* Sr6Pt2Au(11-20) surface in P-31m, 11.1 Å thick layer: DFT-HSE06 calculated band gap 0.00 eV
* ordered Hg0.6Zn0.4Te in C2, Ag_Hg (site 2 of 2), substituted fraction x = 1/9: DFT-HSE06 calculated widest gap near the Fermi level 0.792 eV, calculated gap between filled and empty levels 0.000 eV
* SrRuAlO6(11-20) surface in P312, 5.0 Å thick layer: DFT-HSE06 (remark: doubtful: it includes the strain energy of another functional's geometry) surface energy 0.49 J/m²
* HfTi3VN5 in Cm, neutral H interstitial, 30-atom cell, from the pure elements: DFT-r2SCAN formation energy 2.10 eV
* Ti4InSbN2 in P-6m2, N_i^{0}, supercell of 32 atoms: DFT-r2SCAN largest shift of a host atom 0.482 Å
* Cd2ZnS2Te(11-20) surface in P3m1, 10.4 Å thick layer: Stillinger-Weber (force field) surface energy 0.68 J/m²
* CaLaN4 in C2: DFT-PBEsol density of states within about 0.4 eV of the Fermi level 0.447 states/eV per atom
* UCu5 in F-43m, neutral Cu-on-U antisite, 24-atom cell, U-rich: PET-OMat-S (machine-learned potential) formation energy 0.36 eV
* BaWO4 in C2/c, Zn substituting for W, 1 in 4: DFT-r2SCAN net spin moment of the cell 4 μB, largest spin moment on one atom 0.827 μB
* Zr2WVC4(11-20) surface in R3m, 6.3 Å thick layer: HSE12s (remark: doubtful: it includes the strain energy of another functional's geometry) surface energy 2.90 J/m²
* GaAl3Sb4 in I-42m, neutral Sb vacancy, 32-atom cell, from the pure elements: MACE-MPA-0 (machine-learned potential) formation energy 2.98 eV
* W3MoS8 in Pm, sheet, 1 layer: DFT (LDA) ionization potential 5.97 eV
* ScCrAs2 in R-3m, (11-20) surface, 3.8 Å film: DFT-PBEsol net magnetic moment 0.75 μB per atom
* Pb5CdS6 in C2/m, (010) surface, 12.3 Å film: EV93 ionization potential 4.15 eV
* WGeSi in I4mm, V_W^{0} (next to 5 Ge and 5 Si), pure-element reservoirs, 36-atom supercell: DFT-r2SCAN formation energy 2.73 eV
* Co2AuSn in Pmmm, neutral Sn-on-Au antisite, under +1% of biaxial strain in the (100) plane ({110} on the underlying tetragonal axes), 32-atom cell: PBEsol+DMFT largest lasting moment of a d shell in the paramagnet 0.502 μB, largest instantaneous moment of a d shell 1.470 μB
* Mn3PtS8 in R-3m, sheet, 2 layers: HISS electron affinity 5.81 eV
* BaCuS2 in P4/mmm: DFT-r2SCAN elastic constant C33 87.60 GPa, elastic constant C44 28.97 GPa, Poisson's ratio (Hill average) 0.284, longitudinal speed of sound in a polycrystal 4.597 km/s, transverse speed of sound in a polycrystal 2.526 km/s, elastic Debye temperature 289.7 K
* CdSnO3 in Pnma: TPSS (remark: doubtful: it includes the strain energy of another functional's geometry) formation energy -1.52 eV per atom
* hexagonal MnCoGe, Pb_Mn, substituted fraction x = 1/12: DFT-r2SCAN lattice constant a 4.091 Å, lattice constant c 5.444 Å, change in volume per atom 3.358 %
* Fe2Pt3(100) surface in Fdd2, 4.6 Å thick layer: DFT-HSE06 (remark: doubtful: it includes the strain energy of another functional's geometry) surface energy 1.56 J/m²
* V2GaC in P63/mmc, Ta_V, 25% Ta-doped: DFT (LDA) density of states within about 0.4 eV of the Fermi level 0.549 states/eV per atom
* Ti2Nb4CN5 in P1, V_Nb^{0} (site 1 of 4), pure-element reservoirs, 36-atom supercell: r2SCAN+D3(BJ) formation energy 1.53 eV
* Cd3Zn4Se7 in R3, Hg_Cd, substituted fraction x = 1/6: DFT-PBEsol substitution energy 0.74 eV
* Ba3Hf2ZrO9 in P-3m1, Bi_Hf, substituted fraction x = 1/6: DFT-PBEsol substitution energy 8.53 eV
* Ti2FePt in P4/mmm, Sc substituting for Ti, 1 in 16: DFT-r2SCAN lattice constant a 2.886 Å, lattice constant c 6.823 Å, mean distance from the doped site to its 13 nearest neighbours 2.815 Å, change in volume per atom 0.929 %
* BaSrGa2Al2 in P4mm, Ge_Ga (site 1 of 2), substituted fraction x = 1/8: DFT (LDA) density of states within about 0.4 eV of the Fermi level 0.374 states/eV per atom
* La2ZnCrO6 in R-3, Al_Zn, substituted fraction x = 1/4: DFT-PBEsol net spin moment of the cell 9 μB, largest spin moment on one atom 1.861 μB
* ordered Mn2Ga0.5Al2.5 in C2/m: SevenNet-l3i5 (machine-learned potential) volume 14.7 Å³ per atom
* Mg4ZrZn5 in P4/mmm, (110) surface, 4.5 Å film: r2SCAN+D3(BJ) (remark: doubtful) density of states within about 0.2 eV of the Fermi level 0.516 states/eV per atom
* Nb2CN in Cmc21, S_N, substituted fraction x = 1/8: r2SCAN+SOC density of states within about 0.4 eV of the Fermi level 0.480 states/eV per atom
* ScNi6Ge4 in P-6m2, Sn substituting for Ge (9-fold site), 1 in 12: DFT-PBEsol substitution energy 1.16 eV